Computed values

| compound | space group | system | functional | remark | isotropic hyperfine constant a(²⁹Si) [MHz] | ²⁹Si anisotropic hyperfine parameter b (with A∥ = a + 2b) [MHz] |
|---|---|---|---|---|---|---|
| 4H-SiC | P63mc | Tc on Si's site, 4H polytype, charge 0, spin 1/2, on the quasi-cubic site of Si, about C1 symmetry, nucleus: Si with 4 C at 1.88 to 1.90 Å, 3.02 Å from the atom with the most spin | DD-PBE0 on HSE06 geometries | the isotropic part lacks core polarization | -50.3 | -3.55 |